First-principles data

Ru(EtCp)(dmpd) adsorbed on Ru(0001) precovered with 0.6 dmpd per nm², 1.59 nm² cell, dmpd: 2,4-dimethylpentadienyl by r2SCAN+rVV10//rev-vdW-DF2 (remark: the same calculation in rev-vdW-DF2 missed its lab check on clean surfaces; it binds differently on the clean surface) → change in adsorption energy from the clean surface (positive if weaker) 0.31 eV
SiH3 adsorbed on Ni/Si-terminated NiSi(111) precovered with 0.6 iPr-dad per nm², 1.54 nm² cell, iPr-dad: 1,4-diisopropyl-1,4-diazabutadiene by r2SCAN+rVV10//rev-vdW-DF2 (remark: the same calculation in rev-vdW-DF2 missed its lab check on clean surfaces; the clean surface's cell may differ in width) → change in adsorption energy from the clean surface (positive if weaker) -0.03 eV
MoCl5 adsorbed on the Mo(110) surface precovered with 14.3 × 10^14 Zn atoms/cm², lateral cell area: 1.12 nm² by rev-vdW-DF2 (remark: this method missed its lab check on clean surfaces; an adsorbed state may be short-lived; it may split as it lands) → change in adsorption energy from the clean surface (positive if weaker) 3.58 eV
NH3 on acac-precovered Ir(111) (3.1 acac/nm²), 1.61 nm² cell, acac: acetylacetonate by r2SCAN+rVV10//rev-vdW-DF2 (remark: the same calculation in rev-vdW-DF2 missed its lab check on clean surfaces; the layer rearranges into a higher form than its reference, and a lower one may exist; the layer has a lower arrangement that the search missed; the search may have missed a lower arrangement of the layer; the clean surface's cell may differ in width) → change in adsorption energy from the clean surface (positive if weaker) 0.41 eV
adsorbed HI on NiAl(110) (mixed Al/Ni termination, I precoverage 4.3 nm⁻²), lateral cell area: 0.94 nm² by optB88-vdW//rev-vdW-DF2 (remark: the same calculation in rev-vdW-DF2 missed its lab check on clean surfaces; an adsorbed state may be short-lived; it binds differently on the clean surface) → change in adsorption energy from the clean surface (positive if weaker) 0.11 eV
CuCl on CH3CH(CH2)CH3-covered, Al-terminated θ-CuAl2(001) (CH3CH(CH2)CH3 coverage 3.4 nm⁻²), lateral cell area: 1.46 nm² by optB88-vdW//rev-vdW-DF2 (remark: the same calculation in rev-vdW-DF2 missed its lab check on clean surfaces; the surface itself rearranges; an adsorbed state may be short-lived) → change in adsorption energy from the clean surface (positive if weaker) 0.03 eV
Rh(CH2CHCH2)2 adsorbed on Rh(111) precovered with 5.7 CO per nm², 1.57 nm² cell by optB88-vdW//rev-vdW-DF2 (remark: the same calculation in rev-vdW-DF2 missed its lab check on clean surfaces; the clean surface's cell may differ in width) → change in adsorption energy from the clean surface (positive if weaker) -0.26 eV
PF3 adsorbed on the Al-terminated RuAl(100) surface precovered with 7.4 Al atoms/nm², lateral cell area: 1.07 nm² by rev-vdW-DF2 (remark: this method missed its lab check on clean surfaces; an adsorbate has partly split; an adsorbed state may be short-lived) → change in adsorption energy from the clean surface (positive if weaker) 1.18 eV
TiBr4 adsorbed on Si-terminated C54-TiSi2(111) precovered with 10.3 Cl per nm², 1.36 nm² cell by RPBE//rev-vdW-DF2 (remark: the same calculation in rev-vdW-DF2 missed its lab check on clean surfaces; the surface itself rearranges; the layer rearranges into a lower form than its reference; it may split as it lands; an adsorbed state may be short-lived; the layer has a lower arrangement that the search missed; may include a further rebuilding of the surface; it binds differently on the clean surface) → change in adsorption energy from the clean surface (positive if weaker) -0.32 eV
SiH2I2 adsorbed on Si-terminated CoSi2(111) precovered with 4.0 (Cp) per nm², lateral cell area: 1.49 nm² by rev-vdW-DF2 (remark: this method missed its lab check on clean surfaces; the clean surface's cell may differ in width) → change in adsorption energy from the clean surface (positive if weaker) -0.02 eV
SiH3SiHSiH3 adsorbed on Ru/Si-terminated CsCl-type RuSi(110) precovered with 1.2 dmbd per nm², 1.7 nm² cell, dmbd: 2,3-dimethylbutadiene by RPBE//rev-vdW-DF2 (remark: the same calculation in rev-vdW-DF2 missed its lab check on clean surfaces; a bond is so stretched that an adsorbate may be little more than its pieces; an adsorbed state may be short-lived; the clean surface's cell may differ in width) → change in adsorption energy from the clean surface (positive if weaker) 0.57 eV